{"compound": "InGaZnO4 quenched into the amorphous state at 3 K ps⁻¹", "system": "O atom (of a hydroxyl; neighbours Zn at 1.94 Å (which has 5 O), In at 2.41 Å (5 O); H at 0.971 Å; 0.97 Å from the defect) at interstitial H (charge -1; as a hydroxyl; nearest metals Zn at 2.3 Å, Ga at 2.3 Å, In at 2.5 Å, Ga at 2.8 Å and In at 2.8 Å)", "method": "DFT (r2SCAN)", "remark": "such values missed their lab check; a learned potential made the glass; it may ionize in a larger cell; metals trap two of the electrons, and in HSE06 such forms are almost never as stable as charge +1", "¹⁷O C_Q [MHz]": 5.55, "asymmetry parameter of the nuclear quadrupole interaction": 0.79}
{"compound": "amorphous In-Ga-Zn-O (In:Ga:Zn = 1:2:1)", "system": "O atom (bonded to 3 In and 1 Zn; 2.93 Å from the defect) at an O vacancy (charge 0; the missing O was bonded to 3 In and 1 Ga; nearest metals In at 1.3 Å, Ga at 2.0 Å, In at 2.4 Å, In at 2.5 Å and Zn at 3.1 Å)", "method": "LAK on r2SCAN geometries", "remark": "such values missed their lab check; a learned potential made the glass", "¹⁷O C_Q [MHz]": 2.21}
{"compound": "amorphous In-Ga-Zn-O (In:Ga:Zn = 4:2:3)", "system": "O atom (bonded to 1 In and 2 Ga; 3.90 Å from the defect) at interstitial H (charge +1; as a hydroxyl; nearest metals In at 2.6 Å, In at 2.6 Å, In at 2.7 Å, Ga at 2.8 Å and In at 3.0 Å)", "method": "LAK on r2SCAN geometries", "remark": "such values missed their lab check; a learned potential made the glass", "¹⁷O C_Q [MHz]": 4.47}
{"compound": "amorphous Ga2O3", "system": "O atom (bonded to 3 Ga; to 4 Ga without the defect; 2.93 Å from the defect) at an O vacancy (charge +2; the missing O was bonded to 3 Ga; nearest metals Ga at 2.4 Å, Ga at 2.4 Å, Ga at 3.0 Å, Ga at 3.2 Å and Ga at 3.5 Å)", "method": "DFT (r2SCAN)", "remark": "such values missed their lab check; a learned potential made the glass; includes a lasting rearrangement of the glass", "¹⁷O C_Q [MHz]": -3.67, "asymmetry parameter of the nuclear quadrupole interaction": 0.55}